Computed values

According to BLYP, Ti2Ru2CoCuAl2 (I-4) (remark: doubtful: it includes the strain energy of another functional's geometry) has an energy per atom referenced to the P-4m2-ordered phase with 100% unlike pairs of -12.90 meV/atom. According to SevenNet-0 (machine-learned potential), Mn2IrCo2CuAl2 (P-4m2) (P-4m2 order with 67% unlike pairs) has an energy per atom referenced to the P-4m2-ordered phase with 100% unlike pairs of -22.30 meV/atom. At the BEEF-vdW level, Ti2VIr2CoAl2 (I-4) (remark: doubtful: it includes the strain energy of another functional's geometry) shows an energy per atom referenced to the P-4m2-ordered phase with 100% unlike pairs of 68.15 meV/atom. At the BLYP level, Ti2FeIr2CuGa2 (No. 82) (remark: doubtful: it includes the strain energy of another functional's geometry) shows an energy per atom referenced to the P-4m2-ordered phase with 100% unlike pairs of 35.20 meV/atom. According to MS-B86bl, Ti2Rh2Co2ZnAl (No. 115) (ordered P-4m2 structure with 33% unlike-atom pairs) (remark: doubtful: it includes the strain energy of another functional's geometry) has an energy per atom referenced to the P-4m2-ordered phase with 100% unlike pairs of 64.89 meV/atom. At the HSEsol level, Mn2IrRh2PtAl2 (No. 115) (ordered P-4m2 structure with 33% unlike-atom pairs) (remark: doubtful: it includes the strain energy of another functional's geometry) shows an energy per atom referenced to the P-4m2-ordered phase with 100% unlike pairs of 14.66 meV/atom. According to BEEF-vdW, Mg2HfZrRh2Ga2 (No. 115) (ordered P-4m2 structure with 33% unlike-atom pairs) (remark: doubtful) has an energy per atom referenced to the P-4m2-ordered phase with 100% unlike pairs of 18.64 meV/atom. According to SevenNet-0 (machine-learned potential), MnFeIr2Co2In2 (No. 115) (ordered P-4m2 structure with 33% unlike-atom pairs) has an energy per atom referenced to the P-4m2-ordered phase with 100% unlike pairs of -1.693 meV/atom. At the MACE-MPA-0 (machine-learned potential) level, HfTiNi2Cu2In2 (P-4m2) (P-4m2 order with 67% unlike pairs) shows an energy per atom referenced to the P-4m2-ordered phase with 100% unlike pairs of 152.7 meV/atom. At the BEEF-vdW level, Ti2CrIr2CuGa2 (No. 115) (ordered P-4m2 structure with 67% unlike-atom pairs) (remark: doubtful: it includes the strain energy of another functional's geometry) shows an energy per atom referenced to the P-4m2-ordered phase with 100% unlike pairs of 63.01 meV/atom.